Calculated properties

formula; symmetry; system; theory; remark; formation enthalpy [eV]
In3Ga2PAs4; Cm; neutral Ga-on-As antisite (site 2 of 4), 30-atom cell, from the pure elements; PET-OMat-S (machine-learned potential); -; 1.77
orthorhombic Ni3PtCo2Fe2; Pmm2; neutral oxygen in an interstitial position (O_i), 32-site supercell, all Δμ = 0 relative to the elemental phases; r²SCAN; -; -0.33
triclinic SnCd7S2Se6; P1; neutral cadmium vacancy defect (Vac_Cd) (site 5 of 7), 32-site supercell, all Δμ = 0 relative to the elemental phases; LDA; doubtful: it includes the strain energy of another functional's geometry; 1.63
monoclinic KTaO3 (potassium metatantalate); C2/m; neutral lithium in an interstitial position (Li_i), 30-site supercell, all Δμ = 0 relative to the elemental phases; r2SCAN+rVV10; -; 0.45